First-principles data

We ran ωB97M-V//ωB97X-D3(BJ) on the gas-phase dissociative ionization e⁻ + ZrOF → ZrO⁺ + F + 2 e⁻ (remark: not checked against measurements) and found that its thermochemical threshold energy at 0 K is 12.96 eV.
We ran PBE0-D3(BJ)//ωB97X-D3(BJ) on the gas-phase dissociative electron attachment e⁻ + α-terpinene → C7H9⁻ (SMILES CC1=CC=[C]CC1) + iPr (parent molecule: 1-isopropyl-4-methyl-1,3-cyclohexadiene) (remark: not checked against measurements) and found that its thermochemical threshold energy at 0 K is 3.31 eV.
We ran PBE0-D3(BJ)//ωB97X-D3(BJ) on the gas-phase dissociative electron attachment e⁻ + CH2FCHF2 → CH2FCHF + F⁻ (parent molecule: 1,1,2-trifluoroethane) (remark: not checked against measurements) and found that its thermochemical threshold energy at 0 K is 1.68 eV.
We ran B2GP-PLYP-D3(BJ)//ωB97X-D3(BJ) on the gas-phase dissociative electron attachment e⁻ + CuCp(PH3) → CuCp⁻ + PH3 (remark: not checked against measurements; a structure keeps a stray imaginary mode) and found that its thermochemical threshold energy at 0 K is 1.16 eV.
We ran B2GP-PLYP-D3(BJ)//ωB97X-D3(BJ) on the gas-phase dissociative ionization e⁻ + SiCl3(OH) → SiCl3 + OH⁺ + 2 e⁻ (remark: not checked against measurements) and found that its thermochemical threshold energy at 0 K is 18.39 eV.
We ran PBE0-D3(BJ)//ωB97X-D3(BJ) on electron-impact ion-pair formation from gas-phase Se(SiH3)Cl giving Se(SiH3)⁺ and Cl⁻ (remark: not checked against measurements) and found that its thermochemical threshold energy at 0 K is 8.13 eV.
When the formation of the Os(OH)⁺/OH⁻ ion pair in electron collisions with free Os(OH)2 molecules is calculated with CCSD(T)//ωB97X-D3(BJ) (remark: not checked against measurements; a ground state's spin is unsure), the thermochemical threshold energy at 0 K is 10.92 eV.
We ran B2GP-PLYP-D3(BJ)//ωB97X-D3(BJ) on the gas-phase dissociative electron attachment e⁻ + Mo(EtCp)2H2 → Mo(EtCp)2H⁻ + H (remark: not checked against measurements) and found that its thermochemical threshold energy at 0 K is 2.04 eV.
When the gas-phase ion-pair formation e⁻ + Hf(OH)2 → Hf(OH)⁺ + OH⁻ + e⁻ is calculated with CCSD(T)//ωB97X-D3(BJ) (remark: not checked against measurements), the thermochemical threshold energy at 0 K is 10.39 eV.
We ran B2GP-PLYP-D3(BJ)//ωB97X-D3(BJ) on the gas-phase EI fragmentation pathway LaOCl + e⁻ → LaCl + O⁺ + 2e⁻ (remark: not checked against measurements; a ground state's spin is unsure) and found that its thermochemical threshold energy at 0 K is 21.22 eV.
When the gas-phase dissociative electron attachment e⁻ + TaCl5(NCMe) → TaCl4(NCMe)⁻ + Cl (NCMe: acetonitrile) is calculated with ωB97M-V//ωB97X-D3(BJ) (remark: not checked against measurements), the thermochemical threshold energy at 0 K is 1.84 eV.
When the EI fragmentation AlCl2(AsH3) + e⁻ → [AsH3]⁺ + AlCl2 + 2e⁻ (gas phase) is calculated with PBE0-D3(BJ)//ωB97X-D3(BJ) (remark: not checked against measurements), the thermochemical threshold energy at 0 K is 10.18 eV.
When the gas-phase dissociative electron attachment e⁻ + Mg(NEt2)(OH) → Mg(OH)⁻ + NEt2 is calculated with ωB97M-V//ωB97X-D3(BJ) (remark: not checked against measurements), the thermochemical threshold energy at 0 K is 1.85 eV.
We ran ωB97M-V//ωB97X-D3(BJ) on the gas-phase dissociative ionization e⁻ + SnCl2(SMe2) → SnCl2 + Me2S⁺ + 2 e⁻ (remark: not checked against measurements) and found that its thermochemical threshold energy at 0 K is 9.41 eV.
When the gas-phase ion-pair formation e⁻ + BCl3(NHMe2) → BCl3⁻ + HNMe2⁺ + e⁻ is calculated with PBE0-D3(BJ)//ωB97X-D3(BJ) (remark: not checked against measurements), the thermochemical threshold energy at 0 K is 8.82 eV.
When electron-impact ion-pair formation from gas-phase SFBr giving SBr⁺ and F⁻ is calculated with B2GP-PLYP-D3(BJ)//ωB97X-D3(BJ) (remark: not checked against measurements), the thermochemical threshold energy at 0 K is 9.27 eV.
We ran CCSD(T)//ωB97X-D3(BJ) on the gas-phase dissociative electron attachment e⁻ + MeOCH2CH2OMe → CH2OMe⁻ (rearranged) + CH2OMe (parent molecule: 1,2-dimethoxyethane) (remark: not checked against measurements) and found that its thermochemical threshold energy at 0 K is 1.70 eV.
When the gas-phase EI fragmentation pathway NbO2Br + e⁻ → NbO2 + Br⁺ + 2e⁻ is calculated with CCSD(T)//ωB97X-D3(BJ) (remark: not checked against measurements; some of this molecule's thresholds have a large triples correction), the thermochemical threshold energy at 0 K is 15.72 eV.
When Ta(O)H⁻ formation by electron attachment to gas-phase Ta(O)H2 with loss of a neutral hydrogen atom is calculated with B2GP-PLYP-D3(BJ)//ωB97X-D3(BJ) (remark: not checked against measurements; spin-contaminated), the thermochemical threshold energy at 0 K is 2.03 eV.
We ran ωB97M-V//ωB97X-D3(BJ) on the gas-phase dissociative ionization e⁻ + i-C4H10 → iBu⁺ (rearranged) + H + 2 e⁻ (parent molecule: isobutane) and found that its thermochemical threshold energy at 0 K is 10.66 eV.
When the gas-phase dissociative electron attachment e⁻ + MnO2Cl → MnOCl + O⁻ is calculated with PBE0-D3(BJ)//ωB97X-D3(BJ) (remark: not checked against measurements; a ground state's spin is unsure), the thermochemical threshold energy at 0 K is 1.92 eV.
We ran ωB97M-V//ωB97X-D3(BJ) on the gas-phase dissociative electron attachment e⁻ + In(CH2Ph)Cl2 → InCl2⁻ + CH2Ph (remark: not checked against measurements) and found that its thermochemical threshold energy at 0 K is -1.13 eV.
When the gas-phase dissociative electron attachment e⁻ + LuMe3 → LuMe2⁻ + CH3 is calculated with PBE0-D3(BJ)//ωB97X-D3(BJ) (remark: not checked against measurements), the thermochemical threshold energy at 0 K is 1.84 eV.
When the gas-phase dissociative ionization e⁻ + SnCpCl3 → SnCl3 + Cp⁺ + 2 e⁻ is calculated with r²SCAN-D4//ωB97X-D3(BJ) (remark: not checked against measurements), the thermochemical threshold energy at 0 K is 10.18 eV.